Computed values

r²SCAN+rVV10 run on NpSe2Cl2 (space group C2/m, monoclinic) finished: electron effective mass = 3.30 m_e
r²SCAN+rVV10 run on Rb2AuTaS4 (space group Fddd, orthorhombic) finished: electron effective mass = 1.50 m_e
DFT-r2SCAN run on Sc2GeO5 (space group C2/c) finished: electron effective mass = 1.30 m_e
r²SCAN+rVV10 run on MnSn2Se3 (space group Pnma, orthorhombic) finished: electron effective mass = 0.32 m_e
DFT-r2SCAN run on ZnSb2O4 (space group P42/mbc) finished: electron effective mass = 1.50 m_e
DFT-r2SCAN run on 14H-SiC (space group P3m1, trigonal) finished: electron effective mass = 0.50 m_e; vs experiment: SiC (α, wurtzite, P63mc): electron mass 0.6 m_e
DFT-r2SCAN run on MgAuF5 (space group P-1, triclinic) finished: electron effective mass = 6.20 m_e
DFT-r2SCAN run on K2Pd(CO3)2 (space group C2/m, monoclinic) finished: electron effective mass = 0.93 m_e
r²SCAN+U run on HgCo(CO3)2 (space group R-3, rhombohedral) finished: electron effective mass = 0.91 m_e
r²SCAN+rVV10 run on Ga2TeSeS (space group Cc) finished: electron effective mass = 0.37 m_e
DFT-r2SCAN run on Li2MgCdCl6 (space group R3, rhombohedral) finished: electron effective mass = 0.60 m_e
DFT-r2SCAN run on AuInGeSe3 (space group Cmcm) finished: electron effective mass = 0.30 m_e
DFT-r2SCAN run on K3LiCr2O8 (space group P-3m1, trigonal) finished: electron effective mass = 9.00 m_e
r²SCAN+rVV10 run on Sr3ScP3 (space group Pnma) finished: electron effective mass = 1.30 m_e
DFT-r2SCAN run on Al8SiO14 (space group Pmc21, orthorhombic) finished: electron effective mass = 0.61 m_e
r²SCAN+U+rVV10 run on Ti6CBr12 (space group P-1) finished: electron effective mass = 35.00 m_e
r²SCAN+rVV10 run on C10H14Cl2MnN2O2 (space group P-1, triclinic) finished: electron effective mass = 8.60 m_e
r²SCAN+U+rVV10 run on CsMn2PdBr8 (space group P-1, triclinic) finished: electron effective mass = 2.10 m_e
DFT-r2SCAN run on BaScSe2F (space group P4/mmm, tetragonal) finished: electron effective mass = 0.39 m_e
r²SCAN+rVV10 run on C7H6N2O5 (space group Cc, monoclinic) finished: electron effective mass = 12.00 m_e
r²SCAN+U run on ScCrF5 (space group P21/c, monoclinic) finished: electron effective mass = 3.60 m_e
DFT-r2SCAN run on SrCaSi (space group P4/nmm) finished: electron effective mass = 0.44 m_e
r²SCAN+rVV10 run on C8H18N2O9 (space group P2/c, monoclinic) finished: electron effective mass = 4.90 m_e
DFT-r2SCAN run on K2TlBiF6 (space group R3, rhombohedral) finished: electron effective mass = 0.87 m_e